Calculated properties

Formula; Space group; System; Method; Computed band-gap energy [eV]
K6PbMgSc4S12; P2/m; start: r²SCAN; GW (G₀W₀@r2SCAN); 1.8